According to r²SCAN+rVV10, the reaction O-H* + WCl5 → O-WCl4* + HCl at a full inhibitor layer of bis(dimethylamino)dimethylsilane (bound by SiMe2(NMe2)2 + H* → SiC4H12N* + C2H7N; 2.1 per nm²), less one molecule per cell, on OH-terminated amorphous SiO2 (4.1 OH nm⁻²) (lateral cell area: 1.45 nm²) (remark: one patch of a glass that a learned potential made; the reference layer relaxed to a lower form; the slab has a lower form) has a q_B(reacting O, TS) from Bader charge analysis of -1.41 e, a q_B(reacting H, TS) from Bader charge analysis of 0.49 e, a q_B(reacting W, TS) from Bader charge analysis of 2.36 e and a q_B(reacting Cl, TS) from Bader charge analysis of -0.47 e.
At the r²SCAN+rVV10 level, the reaction RuCp2 → C10H9Ru* + H* (by C-H scission; RuCp2 = bis(cyclopentadienyl)ruthenium) on clean (110)-oriented NiAl surface (lateral cell area: 0.92 nm²) (remark: this method missed its lab check on barriers) shows an activation energy from the adsorbed state of 0.78 eV and a TS energy relative to separated reactants of 0.13 eV.
According to r2SCAN, brittle cleavage along a (0001) sheet of S solutes occupying Ru lattice sites in Ru (space group No. 194) (sulfur sheet concentration 3.95/nm², equivalent to 1 in every 4 primitive planar cells, neutral supercell, split at an interlayer distance of 2.13 Å and then relaxed, S on the exposed face) has a work function φ (of the face with S) of 4.55 eV.
According to r²SCAN+rVV10, the etch step (*Si)(*SiH)2SiF + HF(g) + NH3(g) → (*Si)(*SiH)SiF2 + *SiH2 + NH3(g) (HF breaking the Si-Si chain bond, with NH3 as the proton's relay) on Si(110), with one H on each top Si atom (1.25 nm² cell) has an interatomic distance between the newly bonded Si and F atoms in the product of 1.62 Å and an interatomic distance between the newly bonded Si and H atoms in the product of 1.50 Å.
At the HSE06 on r²SCAN geometries level, an O atom (bonded to 2 In, 1 Ga and 1 Zn; 3.89 Å from the defect) at interstitial H (charge -1; as H on metal; nearest metals In at 1.9 Å, In at 2.0 Å, In at 3.6 Å, In at 3.7 Å and In at 3.7 Å) in low-density amorphous InGaZnO4 (5.53 g/cm³) (remark: such values missed their lab check; a learned potential made the glass; usually not the lowest form at this charge) shows a ¹⁷O quadrupole coupling C_Q (eQV_zz/h) of -2.36 MHz.
At the PBE0-D3(BJ)//ωB97X-D3(BJ) level, gaseous SeCl3 (name: selenium trichloride) (remark: this method's mean absolute error is over its lab check's limit) shows an adiabatic electron affinity EA_ad of 3.81 eV.
According to r²SCAN with HSE06 band edges, interstitial Cr in zinc-blende AlP (space group F-43m) (in the growth that favours it most, with chemical potentials relative to the elements of -0.06 eV for Cr) (remark: a lower state may be missing; not checked against measurements) has a formation energy E_f of the defect with charge +2 for a Fermi level at the top of the valence band of -0.07 eV, a formation energy E_f of the defect with charge +1 for a Fermi level at the top of the valence band of 0.20 eV and an energy of defect formation with the Fermi level at the gap centre of 1.34 eV.
At the r²SCAN-D4/SMD//B3LYP-D4 level, Ge–O bond cleavage in Ge(OH)F2-OGe(OH)3 (a cluster model of GeO2) by H2O2 in aqueous solution with the reagent's O–O bond left intact (associative attack at 1 molar etchant, with 3 more water molecules included explicitly) (remark: this method missed its lab check) shows a ΔG(separated reactants → reactant complex) at 25 °C of 3.2 kJ mol⁻¹, a relative Gibbs energy of TS1 (Ge-O formation, 25 °C, separated reactants taken as zero) of 16.7 kJ mol⁻¹, a relative Gibbs energy of intermediate 1 (adduct, 25 °C, separated reactants = 0) of -11.5 kJ mol⁻¹, a relative free energy of TS2 at 25 °C (Ge-O bond formation, separated reactants taken as zero) of 13.2 kJ mol⁻¹, a relative free energy at 25 °C of the adduct formed as the second intermediate, with the sum of the isolated reactants set to zero of -3.9 kJ mol⁻¹ and a ΔG‡ for H transfer via TS3 measured from the separated reactants at 25 °C of 0.6 kJ mol⁻¹.